First-principles data

With BEEF-vdW (VASP, hop ceiling: 10), we obtain for O on Ru(0001) exposed to 30 L O2 at 400 K a differential O adsorption energy at the final coverage of -1.76 eV and a mean ΔE_ads per adsorbed O atom of -2.21 eV.